Computed values

amorphous In-Ga-Zn oxide (In:Ga:Zn = 1:3:2), Zn atom (neighbours O at 1.88, 1.92 and 2.03 Å; nearest metal Ga at 2.85 Å; 2.11 Å from the defect) at an O vacancy (charge +1; the missing O was bonded to 2 In and 2 Zn; nearest metals In at 2.0 Å, Zn at 2.1 Å, Zn at 2.3 Å, In at 2.8 Å and Zn at 3.2 Å); HSE06 on r2SCAN geometries (remark: a learned potential made the glass; this form is never the stable one in HSE06); atomic s spin population ρ_s in the PAW sphere 0.012 electrons; p-projected spin density integrated over the atomic PAW sphere 0.017 electrons; spin-up minus spin-down d occupation in the atom's PAW sphere 0.008 electrons
gaseous GeH2(SiH3), name: dihydrido(silyl)germanium; ωB97M-V//ωB97X-D3(BJ); E(cation, optimized) − E(cation, neutral geometry) -0.71 eV; anion relaxation energy (E_relaxed − E_neutral geometry) -0.73 eV
model native oxide of Cu: Cu2O(100), bridging OH coverage 5.6 per nm², H2 adsorbed on a full inhibitor layer of 3-hexyne (bound by hexyne + H* → C6H11*; 2.8 per nm²), 1.43 nm² periodic slab model; rev-vdW-DF2//r2SCAN+rVV10 (remark: r2SCAN+rVV10 missed its lab check on layers' densities and losses); E_ads of the molecule (negative = bound) -0.04 eV
reaction Ta((CH3)3CN)(N(CH3)2)2* → Ta((CH3)3CN)(N(CH3)2)* + N(CH3)2* on Si-terminated TaSi2(10-12); harmonic transition-state theory on r2SCAN+rVV10//rev-vdW-DF2 (remark: the same calculation in rev-vdW-DF2 missed its lab check on barriers; the barrier may be too low, as DFT didn't follow the whole path); log10 of the forward rate constant in s⁻¹ at 200 °C 12.0; log10 of the forward rate constant in s⁻¹ at 300 °C 12.2; log10 of the forward rate constant in s⁻¹ at 400 °C 12.3; log10(k_rev/s⁻¹) at 300 °C, per site at unit coverages 5.5
hydrolytic cleavage of the silicon–carbon bond of the low-k organosilicate model compound Si(CH3)3-CH3 by H3O⁺ in aqueous acid, microsolvated by 3 additional H2O, c(etchant) = 1 mol/L, dissociative path; r2SCAN-D4/SMD//B3LYP-D4 (remark: this method missed its lab check; probably too high, as the hydronium must stay beside the bond); ΔG‡ at 25 °C (maximum rise in G from the reactants or any prior minimum) 144.3 kJ/mol; log10 of the per-bond transition state theory rate in s⁻¹ at 25 °C in 1 M etchant -12.5
a shorted capacitor of wurtzite ZnO (0001) between Ir(111) electrodes, 8 cation planes thick, fcc Ir strained to fit the film, abrupt single-domain model; PBEsol on r2SCAN+rVV10 geometries (remark: not checked against measurements; carriers spilled into the film in r2SCAN+rVV10, so barriers and fields reflect a pinned band edge, not the interface); out-of-plane E-field in the film (negative if depolarizing) 4.4 MV/cm
beta-Si3N4 (P63/m), C on Si's site, in its lowest form at each charge; DD-r2SCAN (remark: not checked against measurements); (+/0) donor level above the valence band 1.01 eV; pressure coefficient of the (+1/0) transition level relative to the valence band maximum -40 meV/GPa; pressure coefficient of the depth of the (+1/0) charge transition level below the conduction band edge 54 meV/GPa
Mo (Im-3m), Br trapped at a vacancy, Br next to 14 Mo; RPBE on rescaled r2SCAN geometries (remark: not checked against measurements; the small cell strains the interstitial, raising its energy); vacancy trapping energy of interstitial bromine neglecting zero-point energy (positive when trapping is favorable) 7.76 eV; Br–vacancy binding energy (relative to interstitial Br, positive for attraction, with r2SCAN ZPE correction) 7.79 eV
single gas-phase pair of neutral Ar and Xe atoms, lowest-energy electronic state found; scalar-relativistic r2SCAN; HOMO level at 2 Å separation -4.26 eV; HOMO level at 2.2 Å separation -5.44 eV; HOMO level at 2.4 Å separation -6.43 eV; HOMO level at 2.6 Å separation -7.16 eV; HOMO level at 2.8 Å separation -7.68 eV; HOMO level at 3 Å separation -8.04 eV
H⁺ attached to O at the 180° (100) DW in polar o-phase Hf0.5Zr0.5O2 (Pca2_1), same sign of tetragonal distortion in both domains, no polar-layer offset, cations layered along [001], defect of charge +1 at fractional coordinates (0.25, 0.75, 0.25) of the paraelectric parent, 3-coordinated oxygen site, wall area 51 Å² per defect, oxygen stays within its cation tetrahedron as the wall moves; r2SCAN on r2SCAN+rVV10 geometries (remark: not checked against measurements; depends on the cell's width); E_b of the pristine domain wall (same wall area) 0.292 eV
Al, diffusion of Al-site In via Al vacancies, path: the lowest for long-range travel; DFT-PBEsol; E_m 0.70 eV
gas-phase negative-ion formation process MnCl + e⁻ → Cl⁻ + Mn; CCSD(T)//ωB97X-D3(BJ) (remark: not checked against measurements); thermochemical threshold E_th(0 K) -0.06 eV